The (11-20) surface of ordered LiMg0.5Zn0.5N (space group R3m) (5.2 Å thick film) was studied in DFT-HSE06, where its γ_surf equals 1.37 J m-2. Within DFT-r2SCAN, the (11-20) surface of Cu2Ni3Ru (space group P3m1) (6.3 Å thick film) (remark: doubtful) is found to have a γ_surf of 2.23 J m-2.